At the DFT (PBEsol) level, tetragonal YZnPO (space group P4/nmm, #129) shows a formation enthalpy of -1.9 eV per atom.
At the hybrid DFT (HSE06) level, Be2Mg2SeTe3 (space group P-4m2) (on the lattice of Be2Mg2STe3) shows a theoretical minimum direct energy gap of 2.710 eV.
According to MACE-MPA-0 (machine-learned potential), rhombohedral Ti$_2$HfMo$_2$ (space group R-3m, #166) (remark: without LO-TO splitting) has a highest Γ-point phonon frequency of 230 cm-1.
According to BEEF-vdW, rhombohedral Ti$_2$YS (space group R3m, #160) (lattice parameters set to Ti$_2$InS values) has a theoretical bandgap energy of 0.0 eV.
At the TM level, hexagonal MnNbAl (space group P6$_3$/mmc, #194) shows an electron spin polarization in an energy window around E$_F$ of -10.85 % and a largest local magnetic moment (spin contribution) of 2.750 Bohr magnetons.
According to r2SCAN+D3(BJ), trigonal PSeCl (space group P3m1, #156) has an effective mass of electrons of 0.34 mₑ.
At the r2SCAN+D3(BJ) level, cubic ZnTe ([110]–[001] shear strain: +1.5%) shows an E$_{strained}$ − E$_{unstrained}$ of 0.683 meV atom⁻¹ and a shear stress τ of 0.531 GPa.
At the SevenNet-0 (machine-learned potential) level, monoclinic ordered PbSe$_{0.8}$Te$_{0.2}$ (space group C2/m, #12) (uniaxially strained by +1.5% along [001], zero transverse strain) (remark: without LO-TO splitting) shows a highest Γ-point phonon frequency of 120 cm-1.
At the rVV10 level, Si2Sb2TeSe5 (space group No. 1) (at 2 GPa) shows a lowest zone-centre optic mode frequency (negative when imaginary) of 38.60 cm-1.
At the r2SCAN+SOC level, trigonal MgAu$_2$ZnGa (space group P3m1, #156) shows a mean atomic volume of 18 Å³ per atom.
At the r2SCAN+rVV10 level, CaZnP (space group C2/m) (+3% uniaxial strain along [010], other dimensions held) shows an E$_{strained}$ − E$_{unstrained}$ of 6.275 meV atom⁻¹ and a uniaxial stress (tension positive) of 3.078 GPa.
According to DFT (PBEsol), NaCu3O2 (space group P-3m1) (remark: doubtful) has an average ε$_∞$ of 6.252 and a zero-frequency electronic refractive index (directional average) of 2.501.